Compound & Space group & Theory & Bulk modulus [GPa] \\
\hline
monoclinic LuLaS2F2 & No. 12 & DFT (PBEsol) & 101 \\
rhombohedral Sc2GeSe4 & No. 166 & PET-OMat-S+D3(BJ) (machine-learned potential) & 33 \\